DFT results

P63/mmc Nb4AlC3(0001) on a P31c Si3N4(10-10) substrate by r2SCAN+rVV10 => shortest film–substrate distance 2.05 Å, interface dipole barrier -1.46 eV
Pm-3m TiIr3(110) on P42/mnm SnO2(110) by r2SCAN+rVV10 (remark: this method failed a lab check: work of separation) => work of separation 2.13 J m⁻²